crystal & space group & system & functional & remark & wavenumber of the lowest-lying optical phonon at the Brillouin zone centre (negative if imaginary) [cm-1] \\
\hline
AgHg2GaSe2S2 & P1 & - & PET-OMAD-S (machine-learned potential) & - & 20.07 \\
strontium magnesium phosphide SrMg$_{2}$P$_{2}$ & I4/mmm & - & MACE-MPA-0 (machine-learned potential) & - & 27.66 \\
Ti2PtAl3 & Cmmm & - & EAM (force field) & doubtful: it relaxed to a cell whose proportions differ from the given one's by over 8% & 81.86 \\
YPdAu4 & Cmcm & - & PBEsol & - & 23.59 \\
Zr-Cu-Al compound ZrCuAl & P-62m & - & PBEsol & - & 133.0 \\
iridium lithium mercury germanide Ir$_{8}$Li$_{3}$HgGe$_{4}$ & I4/mmm & - & PET-OMAD-S (machine-learned potential) & - & 62.51 \\
MoSeTe & C2/m & - & r2SCAN+rVV10 & - & -196.9 \\
Nb2Mn & I4/mmm & - & PBEsol & - & 173.6 \\
Cr-Al compound Cr$_{7}$Al & I4/mmm & - & PBEsol & - & 203.6 \\
manganese ruthenium germanide MnRuGe & P6$_{3}$/mmc & - & LDA & - & -100.8 \\
strontium titanium hydride SrTiH$_{4}$ & R-3m & P = 2 GPa & PBEsol & - & 126.9 \\
palladium platinum silicide PdPtSi$_{2}$ & P4mm & - & MACE-MPA-0 (machine-learned potential) & - & 102.9 \\
Y2SSe2 & R3m & - & vdW-DF2 & - & 51.86 \\
Sc2TaNbO8 & P2 & - & SevenNet-l3i5 (machine-learned potential) & - & 115.7 \\
Cu4ZrSnTe6 & Cm & - & MACE-MPA-0 (machine-learned potential) & - & 29.28 \\
TaYMgBaO$_{6}$ & F-43m & - & PBEsol & - & -279.5 \\